Computed values

HSE06 with spin–orbit coupling run on interface of Ge0.5Si0.5 with Ge, pseudomorphic on Ge0.5Si0.5(001) finished: conduction band offset E_c(Ge) − E_c(Ge0.5Si0.5) = 0.238 eV, valence band offset E_v(Ge0.5Si0.5) − E_v(Ge) = -0.525 eV, calculated bandgap of Ge0.5Si0.5 = 0.968 eV, calculated bandgap of Ge = 0.681 eV
r²SCAN+rVV10 with HSE06 band edges run on ZrSiO4(100) (I4_1/amd)/CdS(10-10) (P6_3mc) finished: valence band offset E_v(ZrSiO4) − E_v(CdS) = -3.18 eV, conduction band offset E_c(ZrSiO4) − E_c(CdS) = 1.12 eV
a dielectric-dependent hybrid with spin–orbit coupling run on interface of Ag0.5K0.5TaO3 with BiScO3, pseudomorphic on Ag0.5K0.5TaO3(001) (remark: this method failed a lab check: barrier for electrons) finished: conduction band offset E_c(BiScO3) − E_c(Ag0.5K0.5TaO3) = 0.695 eV
r²SCAN+rVV10 run on MoSi2(110) (I4/mmm) deposited on BaCu2S2(001) (Pnma) finished: shortest distance across the interface = 2.22 angstrom, interface dipole (ID) = -0.69 eV